Task: estimate the r2SCAN meta-GGA result for Sc5Al3N8 (space group P-6m2).
Answer: lattice parameter along the a axis 3.597 angstrom and c-axis length 17.41 angstrom

Q: What does GGA-PBEsol give for In3P2As (space group I-4m2)?
A: The lattice parameter along the a axis is 4.202 angstrom, the c-axis length is 17.78 angstrom, the calculated density is 5.091 g/cm^3, the mean nearest-neighbor separation is 2.562 angstrom and the minimum nearest-neighbour distance is 2.552 angstrom.

Task: estimate the GGA-PBE result for Zn_Al in AlN (space group F-43m) (6.25% Zn).
Answer: lattice parameter along the a axis 4.416 angstrom, average distance from the dopant site to its 4 nearest neighbors 2.028 angstrom and volumetric strain based on volume per atom 1.038 %

Q: What does GGA-PBE give for Ba_K in KBr (space group R-3m) (under -2.4% of biaxial strain in the (111) plane, 6.25% Ba)?
A: The lattice parameter along the a axis is 4.611 angstrom, the c-axis length is 12.13 angstrom, the average distance from the dopant site to its 6 nearest neighbors is 3.290 angstrom and the volumetric strain based on volume per atom is 2.180 %.

Q: What does r2SCAN meta-GGA give for Hg substituting for Al (site 1 of 2) in GaAl2Sb3 (space group P3m1) (1 in 8)?
A: The lattice parameter along the a axis is 4.366 angstrom, the c-axis length is 10.77 angstrom, the average distance from the dopant site to its 4 nearest neighbors is 2.774 angstrom and the volumetric strain based on volume per atom is 1.015 %.

Q: What does rVV10 give for GeAs5Te9 (space group Cm) (middle pair)?
A: The lattice parameter along the a axis is 14.56 angstrom, the lattice constant b is 12.35 angstrom, the c-axis length is 10.20 angstrom and the shortest Ge–Ge distance is 4.617 angstrom.

Q: What does GGA-PBEsol give for P_C in TaTiC2 (space group R-3m) (1 in 14)?
A: The lattice parameter along the a axis is 3.132 angstrom, the c-axis length is 15.29 angstrom, the average distance from the dopant site to its 6 nearest neighbors is 2.362 angstrom and the volumetric strain based on volume per atom is 3.285 %.

Task: estimate the rev-vdW-DF2 result for Ga_Cu in SnCuO2 (space group P4mm) (25% Ga).
Answer: lattice parameter along the a axis 3.860 angstrom, c-axis length 4.328 angstrom, average distance from the dopant site to its 4 nearest neighbors 1.930 angstrom and volumetric strain based on volume per atom 0.958 %

Task: estimate the GGA-PBEsol result for Cd3SeTe2 (space group I-4m2).
Answer: lattice parameter along the a axis 4.492 angstrom and c-axis length 18.92 angstrom

Q: What does DFT-LDA give for In2Al2YN5 (space group R3m)?
A: The lattice parameter along the a axis is 3.147 angstrom and the c-axis length is 38.41 angstrom.

Q: What does GGA-PBEsol give for BaHfN2 (space group R3m)?
A: The lattice parameter along the a axis is 3.635 angstrom, the c-axis length is 20.32 angstrom, the calculated density is 7.367 g/cm^3, the mean nearest-neighbor separation is 2.133 angstrom and the minimum nearest-neighbour distance is 1.940 angstrom.

Q: What does PBE+D3(BJ) give for As_S in ReHfS2Se2 (space group P-6m2) (1 in 8)?
A: The lattice parameter along the a axis is 3.420 angstrom, the c-axis length is 12.21 angstrom, the average distance from the dopant site to its 3 nearest neighbors is 2.608 angstrom and the volumetric strain based on volume per atom is 0.242 %.

Q: What does r2SCAN meta-GGA give for Zn_Al in NbAlO4 (space group Pbcn) (1 in 8)?
A: The lattice parameter along the a axis is 4.487 angstrom, the lattice constant b is 11.37 angstrom, the c-axis length is 4.777 angstrom, the average distance from the dopant site to its 6 nearest neighbors is 2.025 angstrom and the volumetric strain based on volume per atom is 1.181 %.

Q: What does GGA-PBEsol give for Ti2SrBaO6 (space group I4mm)?
A: The lattice parameter along the a axis is 5.557 angstrom and the c-axis length is 7.932 angstrom.

Q: What does GGA-PBEsol give for Ag substituting for Zn in Li4Zn4As3P (space group P-43m) (1 in 8)?
A: The lattice parameter along the a axis is 5.846 angstrom, the average distance from the dopant site to its 4 nearest neighbors is 2.588 angstrom and the volumetric strain based on volume per atom is 0.902 %.

Task: estimate the GGA-PBEsol result for Sr2K5Sb3 (space group I4/mmm).
Answer: lattice parameter along the a axis 5.656 angstrom, c-axis length 25.38 angstrom, calculated density 3.011 g/cm^3, mean nearest-neighbor separation 3.508 angstrom and average distance d_avg from Sr to the 4 nearest atoms 3.325 angstrom